r2SCAN gives a N_O-N_O pair in baddeleyite-type HfO2 (3-fold Hf-coordinated O site (mean distance 2.08 Å) and 3-fold Hf-coordinated O site (mean distance 2.08 Å), total magnetic moment 1 μB for q = +3 and 2 μB for q = +2, metastable configuration for q = +2) (remark: it has rearranged away from the named sites; such energies were too low in their lab check) a photon energy of vertical emission on electron capture at charge +3, if radiative of 1.70 eV and a vertical photoionisation energy for electron release from charge state +2 of 4.34 eV. HISS gives interstitial As in zinc-blende GaAs (F-43m) (net spin 0 μB at charge +1 and 1 μB at charge 0, in a metastable form at charge +1) (remark: such values missed their lab check) a photon energy of vertical emission on electron capture at charge +1, if radiative of 1.05 eV, a vertical photoionisation energy for electron release from charge state 0 of 1.51 eV, an E_em for hole capture at q = 0 (vertical, if radiative) of 0.21 eV and a vertical excitation energy from the VBM to the defect level, initial charge state +1 of 0.67 eV.